Simulation summary

Q: What does r²SCAN give for interstitial Au (Au_i) diffusion in TiSi (titanium monosilicide) (Pnma) (axes b < c < a) (remark: not checked against measurements)?
A: The migration energy along [010] is 2.07 eV, the 3D migration barrier is 2.47 eV, the formation energy of the highest transition state for Au migration, referenced to bulk Au is 6.46 eV, the E_int − E_min, with E_int for the true interstitial and E_min for the lowest-energy form, on a host site is 0.45 eV and the migration barrier for purely interstitial diffusion, without occupying a host lattice site is 1.62 eV.

Q: What does r2SCAN-D4/SMD//B3LYP-D4 give for aqueous Si–Si bond cleavage in SiHF2-SiH3 (a cluster model of silicon) by H2O with the assistance of H3PO4 (3 further explicit waters, etchant at 1 mol/L, associative path) (remark: this method missed its lab check)?
A: The effective activation Gibbs energy at 25 °C (maximum rise above the lowest preceding minimum, reactants included) is 88.9 kJ/mol and the log10 of the Eyring rate constant per bond (s⁻¹) at 25 °C and 1 M etchant is -2.8.

Task: estimate the r2SCAN ΔSCF result for an O atom (neighbours Ga at 1.89 Å (which has 4 O), Zn at 2.07 Å (5 O), Zn at 2.09 Å (4 O), In at 2.20 Å (6 O)) in a-InGaZnO (In:Ga:Zn = 2:1:3) (defect-free, quenched sample 5) (remark: not checked against measurements; a learned potential made the glass).
Answer: O 1s chemical shift in binding energy, referenced to the average of all O sites in the defect-free film -0.13 eV

Q: What does harmonic transition-state theory on optB88-vdW//rev-vdW-DF2 give for dissociation of adsorbed SiH3Cl into SiH3* and Cl* on Si-terminated NbSi2(10-12) bearing 7.8 CH3O per nm² (1.53 nm² cell) (remark: the same calculation in rev-vdW-DF2 missed its lab check on clean surfaces' barriers; the surface itself rearranges; an adsorbed state may be short-lived; it may split as it lands; the saddle has no imaginary mode on a rigid slab; the layer rearranges into a higher form than its reference, and a lower one may exist; the barrier may be too low, as DFT didn't follow the whole path)?
A: The log10(kf/s⁻¹) at 200 °C is -11.1, the log10(kf/s⁻¹) at 300 °C is -7.5 and the log10(kf/s⁻¹) at 400 °C is -4.9.

Q: What does r²SCAN give for β-Ga2O3 (C2/m) with Y on 1.67% of the Ga sites (6.3×10²⁰ cm⁻³) (periodic array of neutral dopants, site beside 6 O, at the undoped r2SCAN lattice, no spin-orbit coupling) (remark: not checked against measurements)?
A: The number of itinerant carriers in the host bands per dopant is 0.00.

Task: estimate the PBEsol on HSE06 geometries result for Sr on Hf's site next to Y on Hf's site in HfO2 (Pca21) (charge 0, spin 1/2, about C1 symmetry, nucleus: Hf with 7 O at 2.06 to 2.20 Å, 2.12 Å from the atom with the most spin) (remark: a lower, rearranged state exists; the electron may be partly the host's own; the isotropic part lacks core polarization).
Answer: isotropic hyperfine coupling constant of ¹⁷⁷Hf -16.8 MHz and ¹⁷⁷Hf anisotropic hyperfine parameter b (A∥ = a + 2b) 0.37 MHz

Q: What does LAK with a full core hole on r2SCAN geometries give for an O atom (neighbours Ga at 1.83 Å (which has 4 O), Ga at 1.88 Å (4 O), Zn at 2.03 Å (4 O)) in amorphous In-Ga-Zn oxide (In:Ga:Zn = 1:3:2) (defect-free, quenched sample 6, 1 eV broadening, energy scale calibrated to ZnO's measured peak) (remark: such values missed their lab check; a learned potential made the glass)?
A: The oxygen K-edge photoabsorption onset (defined by σ reaching 0.25 Mb) is 532.77 eV, the O K-edge absorption centroid position in the 528–548 eV window is 538.44 eV, the position of the 1st of 3 absorption peaks at the O K edge is 534.6 eV, the energy of the 2nd of 3 peaks in the O K-edge XANES is 537.3 eV and the E_peak (O K-edge absorption, peak 3 of 3) is 540.0 eV.

Q: What does r2SCAN+rVV10 give for a shorted capacitor of wurtzite Al0.67Sc0.33N (0001) between Ru(0001) electrodes (8 cation planes thick, ordered alloy with zigzag chains of the rarer cation, hcp Ru strained to fit the film, abrupt single-domain model, with 1/3 N removed for each outermost cation at its top interface, polarized toward the top interface, at the interface that the polarization points away from) (remark: not checked against measurements)?
A: The N_contacts/A for Al(film)–Ru(electrode) is 13.3 per nm², the shortest Al(film)–Ru(electrode) distance is 2.69 angstrom and the mean interfacial bond length between film Al and electrode Ru is 2.91 angstrom.

Q: What does r2SCAN+rVV10 give for the reaction Si-O + CH3OH → Si-OCH3 + H-O of one molecule with one Si-O bond in Si2N2O in the amorphous state (at one 1.64 Å bond picked as typical, with the attacked Si bonded to 1 O and 3 N, and the leaving O to 2 Si at an angle of 114° to the bond) (remark: a learned potential made the glass; other bonds change too; the attacked bond doesn't fully break)?
A: The ZPE(products) − ZPE(free reactant molecule) − ZPE(empty glass) is 0.13 eV.

Q: What does HSE give for an P-for-Si substitution at a Si dangling bond with three N back-bonds near the interface of Si3N4 on polar Al0.25Ga0.75N surfaces (1.0 Å into the amorphous Si3N4 from interface 2, the N face, (000-1), of Al0.25Ga0.75N against Si3N4) (remark: one site in one model; a metastable level; the defect moves or rebonds away from this site; this method missed its lab check)?
A: The Fermi level position above the Al0.25Ga0.75N VBM where the stable charge state changes between +2 and +1 is 2.07 eV.

Q: What does G0W0@ωB97X-D3(BJ)//ωB97X-D3(BJ) give for gaseous HfCl3(NHtBu) (name: (tert-butylamido)trichlorohafnium) (remark: not checked against measurements)?
A: The EB of occupied level 13 (numbered from the HOMO, degenerate levels grouped) is 15.8 eV, the EB of occupied level 14 (numbered from the HOMO, degenerate levels grouped) is 15.9 eV, the EB of occupied level 15 (numbered from the HOMO, degenerate levels grouped) is 16.6 eV, the EB of occupied level 16 (numbered from the HOMO, degenerate levels grouped) is 18.9 eV, the EB of occupied level 17 (numbered from the HOMO, degenerate levels grouped) is 22.8 eV and the EB of occupied level 18 (numbered from the HOMO, degenerate levels grouped) is 24.4 eV.

Q: What does PW6B95-D3(BJ)//ωB97X-D3(BJ) give for the ligand redistribution ReF6(g) + AlH(CH3)2(g) → ReHF5(g) + Al(CH3)2F(g) (remark: not checked against measurements; strong spin-orbit coupling is left out)?
A: The molar reaction enthalpy ΔrH at T = 298 K is -110.3 kJ/mol.

Task: estimate the r2SCAN molecular dynamics result for the recoil ejection of H from the surface of HF-modified Ge(100) (0.8 HF nm⁻² added to the bare p(2×2) buckled-dimer surface) (kick along the outward normal to the H atom, which has 1 H-Ge bond to the surface and lies 0.14 Å below the highest atom, 1.28 nm² cell at 0 K, one trajectory after a recoil of 3.259 eV).
Answer: peak restoring force on H 2.67 eV/Å, outward z-displacement of H at max. force 0.53 angstrom, trajectory angle to the surface normal upon detachment of the hydrogen 22 degrees, kinetic energy of the outgoing hydrogen atom transverse to the surface normal as it comes free 0.03 eV, E_kin of the slab at the instant the ejected H clears the surface 0.02 eV and maximum atomic displacement in the slab as the H atom clears the surface 0.03 angstrom

Q: What does r2SCAN+rVV10 give for Ta(NtBu)(NEt2)3 adsorbed on bare AlN(10-10) (coverage 0.59 per nm², intact) (remark: partly dissociated, with a bond stretched by over 18%)?
A: The shortest adsorbate–surface Ta–N distance is 2.12 angstrom, the shortest adsorbate–surface N–Al distance is 1.95 angstrom, the largest Δd(Ta-N) on adsorption is 0.375 angstrom, the largest Δd(C-N) on adsorption is 0.037 angstrom and the largest Δd(C-H) on adsorption is -0.011 angstrom.

Q: What does RPBE//rev-vdW-DF2 give for the reaction RuF5* + H* → RuF4* + HF* on the Al/Ru-terminated RuAl(110) surface (remark: this method puts whole depositions too far uphill)?
A: The reaction energy with each species adsorbed separately is 0.09 eV.

Q: What does r2SCAN+rVV10 give for the band of the antisymmetric C-H stretch of CH3 bonded to N (the lower in wavenumber of 2 such; 2 modes per cell) at the reacting site after the step Al-O-H* + Hf(NMe2)4 → Al-O-Hf(NMe2)3* + HNMe2 (earlier: AlMe3 monomer binds at O-H and loses Me as CH4, then H2O replaces the grafted group's Me with OH, releasing CH4 (twice)) on hydroxylated α-cristobalite SiO2(101) (single silanols, 4.9 OH/nm²) (1.6 nm² cell) (remark: such values missed their lab check in r2SCAN+rVV10; the product may have lower forms)?
A: The intensity-weighted mean harmonic frequency is 2969 cm⁻¹, the anharmonic vibrational frequency in the Morse approximation is 2840 cm⁻¹ and the ω_harm (D in place of H) is 2199 cm⁻¹.

Q: What does r2SCAN+rVV10 give for Br-covered 4H-SiC(11-20) (bare starting surface, 14.9 Br nm⁻²) (1.07 nm² cell) (remark: a rebuilt layer, which a real surface needn't reach; from a provisional projection)?
A: The mean Br-Si ICOHP for added Br bonded to 1 Si is -6.61 eV and the average Br–Si ICOBI of added Br atoms coordinated to 1 Si is 0.90.

Q: What does PBEsol on r2SCAN geometries give for an interstitial Ir in phosphosilicate glass, one P to every eight Si (charge +3, Fermi level at mid-gap, mean over cells' lowest sites) (remark: not checked against measurements; the glass is a bond-switching model)?
A: The E_sol vs. bulk Ir is 10.44 eV and the insertion energy relative to an isolated Ir atom is 2.06 eV.

Task: estimate the HSE06 on r2SCAN geometries result for an O atom (bonded to 3 In; 2.57 Å from the defect) at an O vacancy holding two H (charge +2; as one H on metal and a hydroxyl; the missing O was bonded to 2 In and 2 Ga; nearest metals Ga at 1.8 Å, In at 2.4 Å, Ga at 2.4 Å, In at 2.4 Å and Ga at 3.4 Å) in amorphous indium-gallium oxide (3:1 In:Ga) (remark: such values missed their lab check; a learned potential made the glass).
Answer: oxygen-17 quadrupolar coupling C_Q 4.84 MHz

Q: What does LAK on r2SCAN geometries give for an O atom (bonded to 3 Ga; 3.35 Å from the defect) at an O vacancy holding two H (charge +2; as one H on metal and a hydroxyl; the missing O was bonded to 2 Ga and 1 Zn; nearest metals Ga at 1.8 Å, Ga at 2.1 Å, Zn at 2.5 Å, Ga at 2.9 Å and Ga at 3.1 Å) in amorphous Ga-Zn oxide (Ga:Zn = 5:1) (remark: such values missed their lab check; a learned potential made the glass)?
A: The oxygen-17 quadrupolar coupling C_Q is 4.21 MHz.

Q: What does TASK on r2SCAN geometries give for Si3Ge (P-4m2) with As on 0.521% of the Si sites (1.9×10²⁰ cm⁻³) (ordered alloy, periodic array of neutral dopants, site beside 2 Si and 2 Ge, at the undoped r2SCAN lattice, site symmetry mm2, no spin-orbit coupling) (remark: the same calculation in HSE06 missed its lab check; another form is close in energy, and other methods may prefer it)?
A: The theoretical shift in band-gap energy when the undoped host is given as many electrons, balanced by a uniform positive background charge is -0.008 eV.

Task: estimate the HSE06 + a hydrogenic model with r2SCAN's band mass result for K replacing Pb in rocksalt lead(II) selenide (remark: spin-orbit coupling matters here, and is left out; this method missed its lab check).
Answer: charge-state transition level (-1/0) referenced to the VBM 0.00 eV and charge-state transition level (-1/0) under the CBM 0.72 eV

Q: What does HSE06-D3(BJ)//r2SCAN+rVV10 give for the reaction Cu(OiPr)* + Cl* + iPrOH(g) → Cu(OiPr)2* + HCl(g) at a top Cu atom (originally bonded to 4 Cl) on CuCl2(001) (1.67 nm² cell) (remark: not checked against measurements; a lower magnetic state may exist; a state may be metastable; its electronic state is in doubt)?
A: The reaction energy ΔE for taking up the ligand is 1.06 eV.

Q: What does PBEsol ΔSCF on r2SCAN geometries give for Li replacing Ga next to an interstitial H atom in wurtzite gallium(III) nitride (P63mc) (charge -1, atom: Li with 1 H at 1.81 Å, 3 N at 1.92 Å and 3 Ga at 2.66 Å, part of the defect) (remark: such values missed their lab check, which had only other elements)?
A: The Li 1s BE shift referenced to the lithium-on-gallium defect with charge -2 is 0.96 eV.

Q: What does RPBE give for V at the coincidence interface of Cu(111) with N-terminated WC-type TaN(0001) (one solute atom per 0.66 nm², matched at 4:3 surface cells, rotated by 30°, TaN strained by -0.6% and -0.6%) (remark: the same calculation in r2SCAN missed its lab check; an idealized interface, with no sites tried inside the TaN; the two sides sheared, so it depends on the coverage; the fracture surfaces are metastable)?
A: The Rice-Wang change in work of separation per solute atom, solute on the Cu fracture surface (negative if embrittling) is 2.82 eV.

Task: estimate the HSE result for Br replacing O in c-indium sesquioxide (net spin 0 μB at charge +3 and 1 μB at charge +2) (remark: from an extrapolated curve; such barriers missed their lab check, and real ones can be far lower).
Answer: classical thermal barrier for electron capture from the 1D configuration-coordinate model, starting charge state +3 0.01 eV and electron capture barrier from Marcus theory (initial charge state +3) 0.02 eV

Q: What does r2SCAN ΔSCF on r2SCAN+rVV10 geometries give for a surface Co atom (bonded to 9 Co, and to I of the adsorbate; level with the adsorbate-free surface's top heavy atom; one of 3 alike) beside reacted HI (split into I (on Co) and H (on Co)) on clean Co(0001) (coverage 1.19 per nm²) (remark: its lab check passed, but had no case like this; other products may be lower; about the mean of a spin-split line)?
A: The Co 2p3/2 chemical shift referenced to the substrate's own Co 2p3/2 line is -0.15 eV, the Co 2p3/2 CLS in the initial-state approximation, relative to the substrate peak is -0.19 eV and the final-state contribution to the Co 2p3/2 core-level shift relative to the substrate peak is 0.04 eV.

Q: What does RPBE//rev-vdW-DF2 give for the reaction Si3H8* → SiH3SiHSiH3* + H* on Si-terminated IrSi(011) (axes b < a < c) precovered with 7.6 Si per nm² (1.57 nm² cell) (remark: it binds differently on the clean surface; the clean surface's value is doubtful)?
A: The transition-state energy relative to that on the clean surface, both referenced to the gas phase is 0.20 eV.

Q: What does r2SCAN+rVV10//rev-vdW-DF2 give for the surface step Ir(acac)3* → Ir(acac)2* + acac* on a slab of Ir(211) carrying 5.5 preadsorbed NH per nm² (1.82 nm² cell, acac: acetylacetonate) (remark: the same calculation in rev-vdW-DF2 missed its lab check on clean surfaces' barriers; the layer rearranges into a higher form than its reference, and a lower one may exist; the search may have missed a lower arrangement of the layer; DFT didn't follow the whole path; the clean surface's value is doubtful; it binds differently on the clean surface)?
A: The transition-state energy relative to that on the clean surface, both referenced to the gas phase is 2.89 eV.

Task: estimate the rev-vdW-DF2 result for Si2H6 adsorbed on Rh(211) precovered with 1.7 hfac per nm² (1.78 nm² cell, hfac: hexafluoroacetylacetonate) (remark: this method missed its lab check on clean surfaces; an adsorbed state may be short-lived; only a state on top of the layer, and a chemisorbed one may have been missed; it may split as it lands; the layer has a lower arrangement that the search missed).
Answer: adsorption energy (negative values indicate binding) -0.36 eV

Q: What does PBEsol on HSE06 geometries give for F replacing O next to Ge replacing La in hexagonal lanthanum(III) oxide (P-3m1) (charge +1, spin 1/2, on the O site with 6 La at a mean 2.73 Å, about Cs symmetry, nucleus: La with 7 O at 2.34 to 2.70 Å, 3.48 Å from the atom with the most spin) (remark: this charge is never the stable one; the isotropic part lacks core polarization)?
A: The ¹³⁹La Fermi contact hyperfine coupling is 21.1 MHz and the lanthanum-139 axial hyperfine parameter b (with A∥ = a + 2b) is 0.64 MHz.

Q: What does r²SCAN give for an O atom (neighbours In at 2.04 Å (which has 4 O), In at 2.11 Å (4 O), In at 2.24 Å (6 O); 3.38 Å from the defect) at an O vacancy holding one H (charge 0; as H on metal; the missing O was bonded to 1 In and 2 Ga; nearest metals Ga at 1.8 Å, In at 2.2 Å, Ga at 2.3 Å, Ga at 3.3 Å and Ga at 3.7 Å) in amorphous indium-gallium oxide (1:2 In:Ga) (remark: a learned potential made the glass; this form is never the stable one in HSE06)?
A: The l = 0 component of the spin population in the atom's PAW augmentation sphere is 0.008 electrons and the p-orbital spin population in the atom's PAW sphere is 0.097 electrons.